Calculated properties

InGaZnO4 (amorphous), In atom (bonded to 5 O; to 6 O without the defect; 2.44 Å from the defect) at an O vacancy (charge 0; the missing O was bonded to 2 In and 2 Zn; nearest metals In at 1.4 Å, Zn at 1.8 Å, In at 2.4 Å, Zn at 2.8 Å and In at 3.8 Å) by LAK on r²SCAN geometries (remark: such values missed their lab check, which had only other elements; a learned potential made the glass; the sign means little, as η is near 1) → ¹¹⁵In quadrupolar coupling constant C_Q 206 MHz